First-principles data

## Ca9Mg9Pd16Au2Si18 (space group #12), far pair
DFT-r2SCAN results
minimum distance between the two gold atoms: 4.653 angstrom

## Mn21Au2C6 (space group #8), middle pair
DFT-PBEsol results
remark: doubtful
minimum distance between the two gold atoms: 3.516 angstrom